Calculated properties

Formula & System & Theory & Remark & Result \\
\hline
amorphous SiO2 with 4.1 OH/nm² & (tert-butyl)(dimethylamino)dimethylsilane adsorbed, at a gas pressure of 10 Pa, in a 1.45 nm² simulation cell & transition-state theory on ωB97M-V//r2SCAN+rVV10 & not checked against measurements; one patch of a glass that a learned potential made; the slab has a lower form & log10 of the equilibrium fractional coverage of the molecular (non-dissociated) precursor state at 250 °C, ignoring its reactions -5.9 \\
amorphous Si3N4, surface groups: 4.3 NH2/nm² + 4.3 NH/nm² & WF6 adsorbed on a full inhibitor layer of acetic acid (bound by AcOH + NH2* → C2H3O2* + NH3; 4.3 per nm²), less one molecule per cell,, at a gas pressure of 10 Pa, in a 1.16 nm² simulation cell & transition-state theory on optB88-vdW//r2SCAN+rVV10 & not checked against measurements; one patch of a glass that a learned potential made; the slab has a lower form; with estimated vibrations & log10 of the equilibrium fractional coverage of the molecular (non-dissociated) precursor state at 400 °C, ignoring its reactions -8.0 \\
W(110) (clean surface) & bis(2,4-dimethylpentadienyl)ruthenium adsorbed, at a gas pressure of 10 Pa, in a 1.13 nm² simulation cell & transition-state theory on r2SCAN+rVV10 & crowded by its periodic images; the adsorbed molecule has a nearly broken bond & log10 of the equilibrium fractional coverage of the molecular (non-dissociated) precursor state at 250 °C, ignoring its reactions 0.0 \\
bare Ru(0001) & (tert-butylimido)tris(dimethylamido)tantalum adsorbed on a full inhibitor layer of (dimethylamino)trimethylsilane (bound by SiMe3(NMe2) → SiC5H14N* + ½ H2; 1.9 per nm²), less one molecule per cell,, 1.57 nm² cell, gas at 10 Pa & transition-state theory on r2SCAN+rVV10 & not checked against measurements; with estimated vibrations & log10 of the equilibrium fractional coverage of the molecular (non-dissociated) precursor state at 250 °C, ignoring its reactions 0.0 \\